Computed values

Within rev-vdW-DF2, adsorbed SiH₃SiH₂ on Ru(0001) bearing 1.3 preadsorbed 1,1,1,5,5,5-hexafluoroacetylacetonate (hfac) groups per nm² (1.59 nm² cell, hfac: hexafluoroacetylacetonate) (remark: a bond is so stretched that an adsorbate may be little more than its pieces; an adsorbed state may be short-lived) is found to have a Bader charge on the adsorbate (net) of 0.70 e, an adsorption-induced work function shift Δφ of -0.24 eV and a harmonic ν_max of the adsorbate of 2143 1/cm.
Within rev-vdW-DF2, AlH(CH₃)₂ adsorbed on an aluminum-terminated Al₃Ta(110) slab precovered with 8.6 chlorine atoms per nm² (1.4 nm² surface supercell) (remark: the surface itself rearranges; the layer rearranges into a lower form than its reference; the layer has a lower arrangement that the search missed; may include a further rebuilding of the surface) is found to have a Bader charge on the adsorbate (net) of -0.17 e, an adsorption-induced work function shift Δφ of -0.27 eV and a harmonic ν_max of the adsorbate of 3061 1/cm.
SiH₃SiH₂ adsorbed on the silicon-terminated (112) face of tetragonal WSi₂ already covered with 8.0 chlorine atoms per square nanometer (1.24 nm² surface supercell) was studied in rev-vdW-DF2 (remark: the surface itself rearranges; the layer rearranges into a higher form than its reference, and a lower one may exist; the layer has a lower arrangement that the search missed; may include a further rebuilding of the surface), where its Bader charge on the adsorbate (net) equals 0.34 e, its adsorption-induced work function shift Δφ equals -0.46 eV and its harmonic ν_max of the adsorbate equals 2174 1/cm.
Ir(C₂H₄)₂(C5H7O2) on NH-precovered Ir(111) (5.6 NH per nm²) (1.61 nm² cell, acac: acetylacetonate) was studied in rev-vdW-DF2 (remark: the layer has a lower arrangement that the search missed; the search may have missed a lower arrangement of the layer), where its Bader charge on the adsorbate (net) equals -0.35 e, its adsorption-induced work function shift Δφ equals -0.16 eV and its harmonic ν_max of the adsorbate equals 3145 1/cm.